First-principles data

- near-interfacial H_i defect in an a-La2O3/a-HfO2 stack, 2.6 Å inside a-HfO2 from interface 1, coordinated by 1 O (q = +1) or by 1 Hf and 2 La (q = -1): DFT-HSE06 (remark: one site in one model; its depth differs with its charge) total spin magnetisation in charge state -1 0.00 Bohr magnetons, H–Hf bond length, the shortest bond of the H atom, in charge state -1 2.073 angstrom, IAO charge on the hydrogen atom (q = -1) -0.28 e
- O interstitial near the SiO2/4H-SiC(11-20) interface, 3.5 Å into amorphous SiO2 from interface 1, bonded to 1 O + 1 Si at charge +1 and to 2 Si at charge -2: DFT-HSE06 (remark: one site in one model) total spin magnetisation in charge state +1 1 Bohr magnetons, nearest-neighbour distance of the O atom (O–O), q = +1 1.328 angstrom, IAO charge on the oxygen atom (q = +1) -0.36 e, Hirshfeld spin moment of the O atom carrying the most spin, charge state +1 0.70 Bohr magnetons
- Ge_Hf near the a-HfO2/a-InGaZn4O7 interface, layer: amorphous HfO2, distance from interface 1: 1.1 Å, bonded atoms: 5 O: DFT-HSE06 (remark: one site in one model) total spin magnetisation in charge state 0 0.00 Bohr magnetons, Ge–O bond length, the shortest bond of the Ge atom, in charge state 0 1.744 angstrom, IAO charge on the germanium atom (q = 0) 1.55 e
- Si₂=Se• centre in place of the Si₂=N• dangling bond near the interface of Si3N4 on the polar faces of Al0.25Ga0.75N, 3.3 Å into amorphous Si3N4 from interface 1 (metal-polar Al0.25Ga0.75N(0001)/Si3N4): DFT-HSE06 (remark: one site in one model) total spin magnetisation in charge state +1 1 Bohr magnetons, Se–Si bond length, the shortest bond of the Se atom, in charge state +1 2.225 angstrom, IAO charge on the selenium atom (q = +1) -0.30 e, Hirshfeld spin moment of the N atom carrying the most spin, charge state +1 0.42 Bohr magnetons